Q: What does r²SCAN-L give for trigonal K₂CuIrH₆ [P-3m1]?
A: The formation energy is -0.3 eV/atom.

Q: What does DFT (LDA) give for rhombohedral GeCd₂Zn₃O₆ [R3] (remark: doubtful: it includes the strain energy of another functional's geometry)?
A: The formation energy is -1.5 eV/atom.

Q: What does rVV10 give for rhombohedral SnAs₂Te₄ [R-3m]?
A: The formation energy is -0.1 eV/atom.

Q: What does RPA@r²SCAN give for IrCuZnGa [I-4m2]?
A: The formation energy is -0.3 eV/atom.

Q: What does DFT-PBEsol give for SrMgLa2 [Fm-3m]?
A: The formation energy is 0.1 eV/atom.

Task: estimate the SevenNet-0 (machine-learned potential) result for monoclinic RhPt₅ [C2/m].
Answer: formation energy 0.0 eV/atom

Task: estimate the DFT (LDA) result for rhombohedral BiAlSe₃ [R3m].
Answer: formation energy -0.5 eV/atom

Task: estimate the SevenNet-l3i5 (machine-learned potential) result for Sc2ZnGeO6 [R3].
Answer: formation energy -2.5 eV/atom

Task: estimate the PET-MAD-S 1.6 (machine-learned potential) result for trigonal InGa₄AlSb₆ [P3m1].
Answer: formation energy -0.2 eV/atom

Task: estimate the DFT (r2SCAN) result for FeVO4 [F222].
Answer: formation energy -2.1 eV/atom
In experiments on FeVO4 (P-1), the formation enthalpy is -277.72 kcal/mol (298 K).

Task: estimate the BEEF-vdW result for SrNiGe2 [R-3m].
Answer: formation energy -0.5 eV/atom

Q: What does MACE-MPA-0 (machine-learned potential) give for Na2TiSe3 [Imm2]?
A: The formation energy is -1.1 eV/atom.

Q: What does hybrid DFT (HSE06) give for orthorhombic HfMo₂N₂ [Immm]?
A: The formation energy is -0.6 eV/atom.

Task: estimate the hybrid DFT (HSE06) result for monoclinic KTlCu₂Br₂Cl₂ [C2].
Answer: formation energy -1.1 eV/atom

Q: What does hybrid DFT (HSE06) give for MoVTe4 [P-6m2] (remark: doubtful: it includes the strain energy of another functional's geometry)?
A: The formation energy is -0.4 eV/atom.

Task: estimate the hybrid DFT (HSE06) result for RbSnH [P21/m].
Answer: formation energy -0.2 eV/atom

Q: What does hybrid DFT (HSE06) give for Zr2CoRh [P4/mmm]?
A: The formation energy is -0.7 eV/atom.

Task: estimate the SG4 result for tetragonal K₂InF₅ [P4/mmm].
Answer: formation energy -2.6 eV/atom

Q: What does rMS-RPBEl give for tetragonal Li₂GaAlSe₄ [I-42m]?
A: The formation energy is -1.0 eV/atom.

Task: estimate the RPA@r²SCAN result for tetragonal BaSrTa₂N₂O₄ [I4mm].
Answer: formation energy -2.6 eV/atom

Task: estimate the DFT (LDA) result for hexagonal ScGa₂ [P6/mmm] (remark: doubtful: it includes the strain energy of another functional's geometry).
Answer: formation energy -0.6 eV/atom

Q: What does PET-OMat-S (machine-learned potential) give for trigonal Ti₂AgAl₃ [P3m1]?
A: The formation energy is -0.1 eV/atom.

Q: What does SevenNet-0 (machine-learned potential) give for hexagonal Mg₃Pd₂Ag₃ [P-62m]?
A: The formation energy is -0.4 eV/atom.

Q: What does DFT (LDA) give for orthorhombic YSeO [Cmce] (remark: doubtful: it includes the strain energy of another functional's geometry)?
A: The formation energy is -2.8 eV/atom.